DFT results

According to PBEsol on HSE06 bands with spin–orbit coupling, 1T-HfS$_2$ (P-3m1) has a μ$_h$ in the basal plane at room temperature of 9.369 cm²/Vs, a μ$_h$ along c at room temperature of 47.91 cm²/Vs, a μ$_h$ along the stress axis at room temperature of 9.369 cm²/Vs and an average hole mobility perpendicular to the stress at room temperature of 28.64 cm²/Vs.
According to PBEsol on HSE06 bands with spin–orbit coupling, Ga2AlP3 (I-4m2) has a μ$_h$ in the basal plane at room temperature of 182.9 cm²/Vs, a μ$_h$ along c at room temperature of 179.2 cm²/Vs, a μ$_h$ (strain-plane average, 300 K) of 182.9 cm²/Vs and a μ$_p$ normal to the strained plane at room temperature of 179.2 cm²/Vs.
According to PBEsol on HSE06 bands with spin–orbit coupling, tetragonal GaAl$_2$N$_3$ (I4/mmm) has a μ$_h$ in the basal plane at room temperature of 126.5 cm²/Vs, a μ$_h$ along c at room temperature of 173.4 cm²/Vs, a μ$_h$ (strain-plane average, 300 K) of 126.5 cm²/Vs and a μ$_p$ normal to the strained plane at room temperature of 173.4 cm²/Vs.
At the PBEsol on HSE06 bands with spin–orbit coupling level, rhombohedral ZnAlPS (R3m) (remark: doubtful) shows a μ$_h$ in the basal plane at room temperature of 87.90 cm²/Vs, a μ$_h$ along c at room temperature of 25.77 cm²/Vs, a μ$_h$ (strain-plane average, 300 K) of 56.84 cm²/Vs and a μ$_p$ normal to the strained plane at room temperature of 87.90 cm²/Vs.